{"compound": "initially clean Si(100)-p(2×2) (asymmetric dimers) with 6.8 F/nm² added", "system": "recoil ejection of F from the surface, single recoil event of 6.918 eV, outermost F knocked outward at 0° to the surface normal, 1 F-Si bond to the substrate, 1.18 nm² supercell at 0 K", "method": "r2SCAN molecular dynamics", "height of the F atom above its initial position at 6.73 fs [Å]": 0.53, "height of the F atom above its initial position at 14.88 fs [Å]": 1.06, "height of the F atom above its initial position at 25.39 fs [Å]": 1.58, "height of the F atom above its initial position at 36.53 fs [Å]": 2.01, "height of the F atom above its initial position at 53.01 fs [Å]": 2.52}